DFT results

HSE06-D3(BJ)//r2SCAN+rVV10 predicts that the reaction Sn(OCH3)* + F* + Si(CH3)3(OCH3)(g) → Sn(OCH3)2* + SiF(CH3)3(g) at a top Sn atom (originally bonded to 6 F) on SnF4(001) (1.65 nm² cell) (remark: not checked against measurements) has a reaction energy of ligand uptake of -0.31 eV.

rev-vdW-DF2//r2SCAN+rVV10 gives the reaction Pb* + F* + HCl(g) → PbCl* + HF(g) at a top Pb atom (originally bonded to 7 F) on PbF2(111) in the β phase (1.35 nm^2 surface supercell) (remark: not checked against measurements; may include a rearrangement of the surface) a reaction energy of ligand uptake of 0.10 eV.

RPBE//r2SCAN+rVV10 predicts that the reaction Sn* + PMe3(g) → Sn(PMe3)* at a top Sn atom (originally bonded to 5 O and 1 F) on fluorinated rutile SnO2(110) slab with 9.3 surface F per nm² (1.29 nm^2 surface supercell) (remark: not checked against measurements; a state may be metastable; sensitive to the slab's thickness) has a reaction energy of ligand uptake of 0.98 eV.

RPBE//r2SCAN+rVV10 predicts that the reaction AlCl3* + en(g) → AlCl3(en)* (en = ethylenediamine) at a top Al atom (originally bonded to 3 O) on clean (0001) facet of α-Al2O3 (1.37 nm^2 surface supercell) (remark: not checked against measurements; a state may be metastable) has a reaction energy of ligand uptake of 0.91 eV.

ωB97M-V//r2SCAN+rVV10 gives the reaction HfCl* + F* + HCl(g) → HfCl2* + HF(g) at a top Hf atom (originally bonded to 6 F) on (-111) surface of HfF4 (1.78 nm^2 surface supercell) (remark: not checked against measurements) a reaction energy of ligand uptake of 0.21 eV.

rev-vdW-DF2//r2SCAN+rVV10 predicts that the reaction Hf* + F* + CH3OH(g) → Hf(OCH3)* + HF(g) at a top Hf atom (originally bonded to 6 F) on (-111) surface of HfF4 (1.78 nm^2 surface supercell) (remark: not checked against measurements) has a reaction energy of ligand uptake of 0.03 eV.

RPBE//r2SCAN+rVV10 gives the reaction NiCl2* + TMEDA(g) → NiCl2(TMEDA)* (TMEDA = tetramethylethylenediamine) at a top Ni atom (originally bonded to 5 O) on bare NiO(100) surface (1.38 nm^2 surface supercell) (remark: not checked against measurements; its electronic state is in doubt) a reaction energy of ligand uptake of 0.31 eV.

ωB97M-V//r2SCAN+rVV10 predicts that the reaction Al* + F* + Zn(C2H5)2(g) → Al(C2H5)* + ZnF(C2H5)(g) at a top Al atom (originally bonded to 6 F) on α-AlF3(01-12), six-coordinated site (1.92 nm^2 surface supercell) (remark: not checked against measurements) has a reaction energy of ligand uptake of 0.83 eV.

ωB97M-V//r2SCAN+rVV10 gives the reaction Zr(CH3COO)* + F* + CH3COOH(g) → Zr(CH3COO)2* + HF(g) at the added Zr atom (originally bonded to 6 F) on β-ZrF4(100) decorated with a single ZrF4 unit (1.54 nm^2 surface supercell) (remark: not checked against measurements) a reaction energy of ligand uptake of -0.38 eV.

rev-vdW-DF2//r2SCAN+rVV10 predicts that the reaction HfH3* + F* + H2(g) → HfH4* + HF(g) at a top Hf atom (originally bonded to 6 F; already out on the surface, 6.3 Å from its lattice site) on fluorine-terminated m-HfO2(-111) with a F surface density of 18.3 nm⁻² (1.31 nm² cell of a rebuilt version of the surface) (remark: not checked against measurements; includes a rearrangement of the surface; the last uptake includes an O atom's return to its site; the surface has many rebuilt forms, and lower ones may exist; the surface is metastable, as it has a lower form) has a reaction energy of ligand uptake of 1.90 eV.

ωB97M-V//r2SCAN+rVV10 predicts that the reaction Ge* + Hhfac(g) → Ge(hfac)* + H* (on O) at a top Ge atom (originally bonded to 5 O) on bare r-GeO2(110) (r = rutile) (1.43 nm^2 surface supercell) (remark: not checked against measurements; sensitive to the slab's thickness) has a reaction energy of ligand uptake of -2.64 eV.

r2SCAN+rVV10 predicts that the reaction Ga(NMe2)* + F* + Ga(NMe2)3(g) → Ga(NMe2)2* + GaF(NMe2)2(g) at a top Ga atom (originally bonded to 3 N and 3 F) on 3/4-ML F-covered GaN(0001) (ML = one F per top Ga) (1.40 nm^2 surface supercell) (remark: not checked against measurements; a state may be metastable; the polar slab has an unscreened field) has a reaction energy of ligand uptake of -0.38 eV.

rev-vdW-DF2//r2SCAN+rVV10 predicts that the reaction Mn* + Cl* + CH3SH(g) → Mn(SCH3)* + HCl(g) at a top Mn atom (originally bonded to 5 Cl) on (10-14) surface of MnCl2 (1.58 nm^2 surface supercell) (remark: not checked against measurements) has a reaction energy of ligand uptake of 0.28 eV.

ωB97M-V//r2SCAN+rVV10 predicts that the reaction Si* + F* + H2O(g) → Si(OH)* + HF(g) at a top Si atom (originally bonded to 3 N and 1 F) on β-Si3N4(0001) with 6.0 F and 6.0 NH per nm² (1.50 nm² cell) (remark: not checked against measurements) has a reaction energy of ligand uptake of 0.40 eV.

r2SCAN+rVV10 predicts that the reaction Sc(C2H5)* + F* + C2H6(g) → Sc(C2H5)2* + HF(g) at a top Sc atom (originally bonded to 5 F) on 5-coordinated surface site of ScF3 (100) (1.62 nm^2 surface supercell) (remark: not checked against measurements; includes a rearrangement of the surface) has a reaction energy of ligand uptake of 2.40 eV.

RPBE//r2SCAN+rVV10 predicts that the reaction Ga* + Hdmae(g) → Ga(dmae)* + H* (on O) (dmae = 2-dimethylaminoethoxide) at a top Ga atom (originally bonded to 3 O) on clean β-Ga2O3(010) (1.37 nm^2 surface supercell) (remark: not checked against measurements; the surface is metastable, as it has a lower form) has a reaction energy of ligand uptake of -2.27 eV.

rev-vdW-DF2//r2SCAN+rVV10 gives the reaction Ni* + F* + SiI4(g) → NiI* + SiFI3(g) at a top Ni atom (originally bonded to 5 F) on (110) surface of NiF2 (1.20 nm^2 surface supercell) (remark: not checked against measurements) a reaction energy of ligand uptake of -1.12 eV.

RPBE//r2SCAN+rVV10 gives the reaction Co* + THF(g) → Co(THF)* at the added Co atom (originally bonded to 4 Cl) on CoCl2(10-14) with a single CoCl2 unit added (1.49 nm^2 surface supercell) (remark: not checked against measurements; its electronic state is in doubt) a reaction energy of ligand uptake of -0.38 eV.

HSE06-D3(BJ)//r2SCAN+rVV10 gives the reaction Hf(C2H5)* + F* + Zn(C2H5)2(g) → Hf(C2H5)2* + ZnF(C2H5)(g) at a top Hf atom (originally bonded to 6 F) on amorphous HfOF2 (a-HfOF2) (1.39 nm^2 surface supercell) (remark: not checked against measurements; a state may be metastable; one site of one small amorphous model) a reaction energy of ligand uptake of 0.91 eV.

ωB97M-V//r2SCAN+rVV10 gives the reaction Ni(THF)* + THF(g) → Ni(THF)2* at the added Ni atom (originally bonded to 4 Cl) on NiCl2(10-14) with a single NiCl2 unit added (1.44 nm^2 surface supercell) (remark: not checked against measurements) a reaction energy of ligand uptake of -1.21 eV.

r2SCAN+rVV10 gives the reaction Cu* + Cl* + CH3SH(g) → Cu(SCH3)* + HCl(g) at a top Cu atom (originally bonded to 4 Cl) on CuCl2(001) (1.67 nm² cell) (remark: not checked against measurements; a lower magnetic state may exist) a reaction energy of ligand uptake of -0.27 eV.

HSE06-D3(BJ)//r2SCAN+rVV10 predicts that the reaction Zn* + F* + Hhfac(g) → Zn(hfac)* + HF(g) at a top Zn atom (originally bonded to 5 F) on ZnF2(101) (1.32 nm² cell) (remark: not checked against measurements) has a reaction energy of ligand uptake of -0.51 eV.

HSE06-D3(BJ)//r2SCAN+rVV10 gives the reaction In(OiPr)2* + F* + iPrOH(g) → In(OiPr)3* + HF(g) at a top In atom (originally bonded to 3 O and 3 F) on fluorinated bixbyite In2O3(111), with 3.4 F per nm² (1.78 nm² cell) (remark: not checked against measurements; a state may be metastable) a reaction energy of ligand uptake of 0.11 eV.

HSE06-D3(BJ)//r2SCAN+rVV10 gives the reaction Cu* + I* + CH4(g) → Cu(CH3)* + HI(g) at a top Cu atom (originally bonded to 3 I) on CuI(110) (1.52 nm² cell) (remark: not checked against measurements; includes a rearrangement of the surface) a reaction energy of ligand uptake of 3.88 eV.